Calculated properties

formula, symmetry, method, remark, result
SiV, "P2_13, no. 198", MACE-MPA-0 (machine-learned potential), without LO-TO splitting, ω_max(Γ) 413 cm-1
Zn2AlBiO6, R3, r2SCAN+D4, doubtful, hole effective mass (harmonic mean over directions) 2.317 m_0